formula; system; method; remark; E_B(C 1s) (adsorbate-free surface E_vac = 0, calibrated to one experimental line) [eV]
SiO2 (amorphous, 4.1 surface F per nm²); C atom (bonded to 3 H and C) of intact adsorbed BuPO3H2, coverage 0.69 per nm²; r²SCAN ΔSCF on r²SCAN+rVV10 geometries; "its lab check passed, but had no case like this; one small patch, and a learned potential made the glass; the surface is metastable, as it has a lower form"; 290.62